1. RhAuSn4 (space group Pbam): DFT-r2SCAN DOS at the Fermi level 0.32 per eV per atom